First-principles data

According to evGW0@r2SCAN, SbInO3 [Pnma] (+3.6% shear strain between [010] and [001]) has a calculated smallest direct gap of 3.214 eV.

At the PET-OMAD-S (machine-learned potential) level, cubic WLi₆ intermetallic [Fm3̄m] shows a longitudinal speed of sound in a polycrystal of 3.783 km/s, a transverse speed of sound in a polycrystal of 2.099 km/s and an elastic Debye temperature of 265.7 K.

According to HSE12s, cubic Ta₇Co intermetallic [Im3̄m] has a density of states within about 0.2 eV of the Fermi level of 0.802 states/eV per atom.

At the PET-OMAD-S (machine-learned potential) level, Cu12Zn3Sn [P4/mmm] shows a bulk modulus of 132 GPa.